Calculated properties

compound; symmetry; case; theory; remark; result
amorphous Ga-Zn oxide (Ga:Zn = 2:1); -; Ga atom (bonded to 5 O at 1.85 to 2.01 Å), defect-free, quenched sample 6; HSE06 on r2SCAN geometries; "such values missed their lab check; a learned potential made the glass"; ⁷¹Ga quadrupolar coupling constant C_Q -9.6 MHz
MoO₂Br₂/SiH₂I₂ thermal ALD of MoSi₂ on Mo/Si-terminated tetragonal MoSi₂(110); -; doses: 10 Pa for 2 s then 100 Pa for 10 s, with 5 s purges; a mean-field microkinetic model on rev-vdW-DF2 (worse than guessing on published processes); "this model missed its lab check; some by-products' volatility is assumed; no growth of MoSi2, with solid SiO2 favoured; that may be false, as this functional puts deposition too far uphill"; "net areal density of Mo atoms added per cycle at 400 °C 0.00 atoms/nm²; net areal density of Si atoms added per cycle at 400 °C 0.00 atoms/nm²"
aluminum (Al); Fm3̄m; sulfur interstitial defect, at 1 bar S₂, assuming no compound formation; r2SCAN+rVV10 on rescaled r2SCAN geometries; not checked against measurements; "base-10 logarithm of the solid solubility of sulfur at 100 °C in atoms per matrix atom -23.2; base-10 logarithm of the solid solubility of sulfur at 400 °C in atoms per matrix atom -15.0; base-10 logarithm of the solid solubility of sulfur at 800 °C in atoms per matrix atom -11.1"
CO adsorbed on silicon-terminated RhSi(011) with the MnP structure (lattice axes b < a < c) and a precoverage of 15.2 Si per nm²; -; supercell area of 1.58 nm²; RPBE//rev-vdW-DF2; "the same calculation in rev-vdW-DF2 missed its lab check on clean surfaces; the surface itself rearranges"; "adsorption energy (negative values indicate binding) -0.01 eV; adsorption energy difference from the bare surface (positive if weaker) 0.80 eV"